Formula & Space group & System & Functional & Remark & Result \\
\hline
BiSb$_3$Se$_2$Te$_4$ & Cm, monoclinic & - & PBE+D3 & - & calculated HOMO-LUMO gap 0.118 eV \\
Na$_3$BN$_2$ & P2$_1$/c, monoclinic & Hg atom occupying a B lattice site (HgB), 1/4 substitution & HSE & - & calculated HOMO-LUMO gap 1.338 eV; net magnetic moment of the simulation cell (spin only) 1 Bohr magnetons; maximum site-projected spin moment 0.433 Bohr magnetons \\
PbSiC$_2$ & P3m1, trigonal & - & DFT-LDA & - & calculated HOMO-LUMO gap 0.084 eV; calculated widest gap in the density of states around E$_F$ 0.359 eV \\
Sn$_5$Si & P$\bar{3}$m1, trigonal & P atom occupying a Sn lattice site (PSn) (site 4 of 5), 1/30 substitution & GGA-PBEsol & - & calculated HOMO-LUMO gap 0.000 eV \\
WMoS$_3$Te & P3m1, trigonal & P atom occupying a S lattice site (PS) (site 1 of 3), 1/12 substitution & r2SCAN+D3(BJ) & - & calculated HOMO-LUMO gap 0.000 eV \\
Al$_2$S$_3$ & R$\bar{3}$c, rhombohedral & neutral S antisite on the Al site (SAl), 30-atom supercell & r²SCAN & - & calculated HOMO-LUMO gap 0.457 eV \\
GaAl$_2$PAs$_2$ & P3m1, trigonal & neutral missing As atom (VAs) (next to 3 Al and 1 Ga), biaxially strained by +1.5% in the (0001) plane (ordered-cell indices), supercell of 24 atoms & HSE & - & calculated HOMO-LUMO gap 0.000 eV \\
CdHgSe$_2$ & P3m1, trigonal & In atom occupying a Hg lattice site (InHg), In doping level: 25% & GGA-PBE & - & calculated HOMO-LUMO gap 0.000 eV \\
Ge$_2$SiC$_3$ & Cm, monoclinic & In atom occupying a Ge lattice site (InGe) (3-fold site), 1/12 substitution & DFT-LDA & - & calculated HOMO-LUMO gap 0.000 eV \\
TaNbC & C2/m, monoclinic & F atom occupying a C lattice site (FC), +1.5% biaxial strain in the (11$\bar{2}$0) plane, 1/8 doping & GGA-PBEsol & - & calculated HOMO-LUMO gap 0.000 eV \\
Zn$_5$S$_3$Se$_2$ & R3m, rhombohedral & Ga atom occupying a Zn lattice site (GaZn) (site 4 of 5), Ga doping level: 6.67% & HSE06+D3(BJ) & - & calculated HOMO-LUMO gap 0.000 eV \\
Ga$_4$TeSe$_3$ & P3m1, trigonal & Si atom occupying a Ga lattice site (SiGa) (site 4 of 4), Si doping level: 25% & r2SCAN0 & doubtful: the step to a band edge, which was taken from another method's bands, may not hold here & calculated HOMO-LUMO gap 0.000 eV \\